First-principles data

rev-vdW-DF2 with spin-orbit coupling run on 8-layer stack of BN in Ab Bc Ca Ab Bc Ca Ab Bc stacking, stacking written from the bottom layer up, anion sites capitalized (remark: not checked against measurements) finished: calculated E_g = 3.4 eV